DFT results

Task: estimate the DFT-r2SCAN result for NaScSi₂O₆ [C2/c, no. 15] (at 300 K).
Answer: wavenumber below which vibrational modes carry 50% of the heat current 82 cm^-1 and wavenumber below which vibrational modes carry 90% of the heat current 379 cm^-1